Simulation summary

Q: What does PBE+D3(BJ) give for HfPtSe$_4$ (C2/m) (biaxial ε$_∥$ = +1.2%, (100) plane)?
A: The energy relative to the unstrained cell is 1.956 meV/atom and the mean in-plane stress, positive in tension is 1.238 GPa.

Q: What does PBEsol give for ordered Ga$_{0.75}$Al$_{0.25}$Sb (P3m1) (+0.75% [1$\bar{1}$00]/[11$\bar{2}$0] shear strain)?
A: The energy relative to the unstrained cell is 0.277 meV/atom and the shear stress is 0.231 GPa.

Q: What does PET-OMAD-S (machine-learned potential) give for InGaAlP$_3$ (Imm2) (biaxial ε$_∥$ = +1%, (001) plane)?
A: The energy relative to the unstrained cell is 1.411 meV/atom and the mean in-plane stress, positive in tension is 1.029 GPa.

Task: estimate the PBE result for ordered Mg$_{0.5}$Hg$_{0.5}$Se (R3m) (biaxial ε$_∥$ = -0.8%, (0001) plane).
Answer: energy relative to the unstrained cell 0.911 meV/atom and mean in-plane stress, positive in tension -0.632 GPa

Task: estimate the GFN1-xTB (tight binding) result for Ti$_8$C$_5$ (R$\bar{3}$m) ([0001] axis strained uniaxially by -1.5%).
Answer: energy relative to the unstrained cell 2.042 meV/atom and uniaxial stress, positive in tension -3.854 GPa

Q: What does SevenNet-l3i5 (machine-learned potential) give for a sheet of SnGeBi4Te8 (+3.6% biaxial strain in its plane)?
A: The energy relative to the unstrained cell is 13.17 meV/atom and the mean in-plane stress, positive in tension is 2.286 N/m.

Task: estimate the SevenNet-0 (machine-learned potential) result for ordered Sn$_{0.5}$Si$_{0.5}$O$_2$ (C2) ((100) plane strained biaxially by +3%, remaining dimensions unchanged).
Answer: energy relative to the unstrained cell 6.519 meV/atom and mean in-plane stress, positive in tension 1.924 GPa

Task: estimate the PET-OMat-S (machine-learned potential) result for TiNb$_3$CN$_3$ (P4/mmm) (biaxial ε$_∥$ = -2%, (001) plane).
Answer: energy relative to the unstrained cell 19.10 meV/atom and mean in-plane stress, positive in tension -14.90 GPa

Q: What does SevenNet-0+D3(BJ) (machine-learned potential) give for ZrSn$_2$S$_6$ (C2/m) (biaxial ε$_∥$ = -2.25%, (001) plane)?
A: The energy relative to the unstrained cell is 9.591 meV/atom and the mean in-plane stress, positive in tension is -3.183 GPa.

Task: estimate the rigid-ion Morse (force field) result for akimotoite (MgSiO3) (R-3) (+1.5% biaxial strain in the (0001) plane).
Answer: energy relative to the unstrained cell 5.873 meV/atom and mean in-plane stress, positive in tension 6.516 GPa

Q: What does PBEsol give for quartz (SiO$_2$) (P3$_2$21) ([0001] axis strained uniaxially by -1.2%)?
A: The energy relative to the unstrained cell is 0.671 meV/atom and the uniaxial stress, positive in tension is -1.108 GPa.

Q: What does PET-OMat-S (machine-learned potential) give for TaMoCo$_2$ (Cmmm) (+2.4% [001]/[100] shear strain)?
A: The energy relative to the unstrained cell is 0.430 meV/atom and the shear stress is 0.424 GPa.

Q: What does MACE-MPA-0 (machine-learned potential) give for BiSbO4 (Cmmm) (+0.8% biaxial strain in the (001) plane)?
A: The energy relative to the unstrained cell is 1.409 meV/atom and the mean in-plane stress, positive in tension is 1.902 GPa.

Task: estimate the rigid-ion Morse (force field) result for Ba$_3$Sn$_2$TiO$_9$ (P4/mmm) (biaxial ε$_∥$ = -1.6%, (100) plane).
Answer: energy relative to the unstrained cell 6.313 meV/atom and mean in-plane stress, positive in tension -4.776 GPa

Task: estimate the PBE result for Sc5In2N7 (I4/mmm) (+1% biaxial strain in the (110) plane).
Answer: energy relative to the unstrained cell 2.427 meV/atom and mean in-plane stress, positive in tension 3.349 GPa

Q: What does MACE-MPA-0 (machine-learned potential) give for LaYAl$_2$O$_6$ (P4/mmm) (biaxial ε$_∥$ = +3%, (001) plane)?
A: The energy relative to the unstrained cell is 21.14 meV/atom and the mean in-plane stress, positive in tension is 10.12 GPa.